{"formula": "gas-phase dissociative electron attachment e⁻ + GaMe2(iBu) → GaMe(iBu) + CH3⁻", "xc": "PBE0-D3(BJ)//ωB97X-D3(BJ)", "remark": "not checked against measurements", "thermodynamic threshold (T = 0 K) [eV]": 3.18}
{"formula": "Si–O bond cleavage in Si(OH)3-OGa(OH)2(H2O) (gallium silicate cluster model) by HF with H3O⁺ in aqueous solution", "case": "extra explicit H2O: 3, etchant: 1 mol/L, preassociated, mechanism: associative", "xc": "r2SCAN-D4/SMD//B3LYP-D4", "remark": "this method missed its lab check; the metal has fewer neighbors than in many solids, so may react far more easily than its film; the metal may hold too few waters; forms with a further bridge, which can be much lower, were left out", "Gibbs energy of activation at 25 °C taken as the largest increase from the reactants or any preceding minimum [kJ mol⁻¹]": 51.7, "common logarithm of the transition-state theory (TST) rate per bond per second with 1 molar pre-associated etchant at 25 °C": 3.7}
{"formula": "Ag–Hf pair (neutral atoms, isolated)", "case": "ΔE = E_pair − ΣE_atom, lowest electronic state identified", "xc": "scalar-relativistic MP2", "remark": "not checked against measurements; lacks spin-orbit coupling, which matters here", "pair interaction energy at an interatomic distance of 1.1 Å [eV]": 146.9, "pair interaction energy at an interatomic distance of 1.2 Å [eV]": 92.70, "pair interaction energy at an interatomic distance of 1.3 Å [eV]": 58.82, "pair interaction energy at an interatomic distance of 1.4 Å [eV]": 37.25, "pair interaction energy at an interatomic distance of 1.5 Å [eV]": 23.54, "pair interaction energy at an interatomic distance of 1.6 Å [eV]": 14.85}
{"formula": "surface reaction CH3C(O)CHCHCHCH* + O* ⟶ CH2C(O)CHCHCHCH* + OH* on the Rh(111) slab", "xc": "r2SCAN+rVV10//rev-vdW-DF2", "remark": "not checked against measurements; the slab's lower magnetic state isn't used", "energy change of the surface reaction, each species adsorbed on its own [eV]": -0.05}
{"formula": "gaseous PF4⁻", "case": "singlet, anion of: phosphorus tetrafluoride", "xc": "ωB97X-D3(BJ)", "shortest distance from the central phosphorus atom to a ligand fluorine atom [Å]": 1.621, "maximum P–F distance (central atom to ligand) [Å]": 1.754, "minimum F-P-F angle [deg]": 87, "maximum F-P-F angle [deg]": 170}
{"formula": "reaction SiH4* + Cl* → SiH3* + HCl* on Si-terminated TaSi2(10-12)", "xc": "r2SCAN+rVV10//rev-vdW-DF2", "remark": "not checked against measurements", "energy change of the surface reaction, each species adsorbed on its own [eV]": 1.15}
{"formula": "the gas-phase dissociative ionization e⁻ + TiCl3(NMe2) → TiCl2(NMe2) + Cl⁺ + 2 e⁻", "xc": "B2GP-PLYP-D3(BJ)//ωB97X-D3(BJ)", "remark": "not checked against measurements", "thermodynamic threshold (T = 0 K) [eV]": 17.20}
{"formula": "amorphous In-Ga-Zn oxide (In:Ga:Zn = 1:1:2)", "case": "O atom (neighbours Ga at 1.82 Å (which has 4 O), In at 2.09 Å (5 O), In at 2.13 Å (5 O); 2.74 Å from the defect) at an O vacancy (charge +2; the missing O was bonded to 1 In and 2 Ga; nearest metals In at 2.2 Å, Ga at 3.0 Å, Ga at 3.0 Å, Zn at 3.1 Å and Ga at 3.4 Å)", "xc": "LAK on r2SCAN geometries", "remark": "such values missed their lab check; a learned potential made the glass", "¹⁷O NMR quadrupolar coupling parameter C_Q [MHz]": 4.80, "asymmetry parameter η of the electric field gradient tensor": 0.50}
{"formula": "dried amorphous SiO2 surface with strained, exposed Si and a free OH density of 1.4 nm⁻²", "case": "C atom (in C6H16HfN2; bonded to 3 H and N; C-N 1.47 Å) of reacted Hf(NEtMe)4 (split into C6H16HfN2 (on O and Si) and 2 × C3H8N (on Si)), θ = 0.69 nm⁻²", "xc": "HSE06 ΔSCF on r2SCAN+rVV10 geometries", "remark": "not checked against measurements; one small patch, and a learned potential made the glass; the surface is metastable, as it has a lower form; other products may be lower", "C 1s BE shift with respect to C attached to 3 H and one N in gas-phase tetrakis(ethylmethylamino)hafnium [eV]": -0.09}
{"formula": "wurtzite-type ZnO containing Ga at 4.17% of cation sites and charge-balancing cation vacancies at 2.08% of cation sites", "case": "0 GPa, Zn45Ga2O48 quasirandom supercell, single configuration", "xc": "DFT (LDA)", "remark": "not checked against measurements", "lattice constant a [Å]": 3.189, "unit-cell dimension along the c axis [Å]": 5.146}
{"formula": "magnesium monoxide (MgO)", "sg": "#225", "case": "V_Mg, charge +2, spin 2, about D4h symmetry, nucleus: O with 6 Mg at 2.06 to 2.14 Å, 2.95 Å from the atom with the most spin, mean of 8 alike", "xc": "hybrid DFT (HSE06)", "remark": "HSE06, which gave the structure, may spread the hole too far", "¹⁷O HFC principal value Aii (lowest in magnitude) [MHz]": 0.86, "¹⁷O principal hyperfine coupling constant (middle by magnitude) [MHz]": 0.89, "principal component of A(¹⁷O) with the largest absolute value [MHz]": -2.93, "core spin-polarisation contribution to A_iso(¹⁷O) [MHz]": 1.00}
{"formula": "TiBr4 adsorbed on fluorinated α-Al2O3(0001), with 15.3 bridging F per nm²", "case": "coverage 0.73 per nm², intact", "xc": "r2SCAN+rVV10", "minimum non-bonding separation of adsorbate Br from surface F [Å]": 3.39, "largest Δr(Br–Ti) upon adsorption [Å]": 0.002}
{"formula": "copper (Cu)", "sg": "#225", "case": "Be_Cu", "xc": "RPBE + defect scattering theory", "dρ_0/dc (c → 0) [μΩ cm per at.%]": 0.577}
{"formula": "second TS in the Nb-O bond-breaking reaction of the Nb2O5 model cluster NbO(OH)2-ONbO(OH)2 with HF2⁻(aq)", "case": "3 further explicit waters, etchant at 1 mol/L, a path on which the metal first binds the new group; at this point: Nb-F forms", "xc": "ωB97M-V/SMD//B3LYP-D4", "Wiberg bond index (WBI) for the Nb-O bond to the departing group": 0.83, "intrinsic atomic orbital (IAO) charge on the Nb center [e]": 1.86, "net atomic charge of the leaving O from IAO population analysis [e]": -0.83, "Wiberg index for the partially formed Nb-F bond": 0.05}
{"formula": "amorphous InGaZnO4", "case": "O atom (bonded to 1 In and 3 Zn at 1.93 to 2.36 Å), defect-free, quenched sample 8", "xc": "LAK on r2SCAN geometries", "remark": "such values missed their lab check; a learned potential made the glass", "¹⁷O NMR quadrupolar coupling parameter C_Q [MHz]": 1.71}
{"formula": "hydroxylated monoclinic HfO2(-111) slab carrying 2.3 bridging and 2.3 terminal OH groups per square nanometer", "case": "band of the bend of OH bonded to two Hf (the 4th highest in wavenumber of 4 such; one mode per cell) at the reacting site after the step O-H* + WF6 → O-WF5* + HF, cell area 1.3 nm²", "xc": "DFT (PBEsol)", "remark": "not checked against measurements; the product may have lower forms", "IR intensity per cell with the field normal to the surface [km/mol]": 2.4}